Simulation summary

Calculations on AlH3(NMe3) adsorbed on bare Mo(110) (molecularly adsorbed at 0.89 per nm²) with r2SCAN+rVV10 (remark: this method missed its lab check; at best metastable, as a reacted form is lower in r2SCAN+rVV10) yield an energy of adsorption, negative when adsorption is favorable of -3.95 eV. With r2SCAN+rVV10, we obtain for trisilylamine adsorbed on hydroxylated α-Al2O3(0001), with 15.3 bridging OH per nm² (molecularly adsorbed at 0.73 per nm²) (remark: not checked against measurements) an energy of adsorption, negative when adsorption is favorable of -0.58 eV. With RPBE-D3//r2SCAN+rVV10, we obtain for SiH3(NMe2) adsorbed on hydroxylated anatase TiO2(001), with 4.7 terminal OH per nm² (molecularly adsorbed at 0.78 per nm²) (remark: not checked against measurements; the real surface's reconstruction is left out) an energy of adsorption, negative when adsorption is favorable of -0.59 eV. With rev-vdW-DF2, we obtain for atomic F adsorbed on Mo/N-terminated β-Mo2N(001) (remark: this method missed its lab check) an Ead (negative = bound) of -5.33 eV and a formation energy ΔEf with respect to gaseous HF and H2 of -1.44 eV. Calculations on SiBr2I2 adsorbed on Si-terminated NbSi2(10-12) with rev-vdW-DF2 (remark: this method missed its lab check) yield an Ead (negative = bound) of -0.78 eV and a ΔE_form (ref. HBr(g), SiH4(g), HI(g), H2(g)) of -3.60 eV. With ωB97M-V//r2SCAN+rVV10, we obtain for NO on AlN(0001) with 75% of top Al sites capped by NH2 and 25% by NH3 (molecularly adsorbed at 1.00 per nm²) (remark: not checked against measurements; the slab has an unscreened polarization field) an energy of adsorption, negative when adsorption is favorable of -0.11 eV. With RPA+rSE@PBEsol//r2SCAN+rVV10, we obtain for SiH4 adsorbed on α-quartz SiO2(10-10) with 7.6 vicinal silanols per nm² (coverage 0.76 per nm², intact) (remark: not checked against measurements) an energy of adsorption, negative when adsorption is favorable of -0.20 eV. With r2SCAN+rVV10, we obtain for Ta(NtBu)(NEt2)3 adsorbed on bare TiN(100) (molecularly adsorbed at 0.56 per nm²) (remark: this method missed its lab check) an energy of adsorption, negative when adsorption is favorable of -1.82 eV.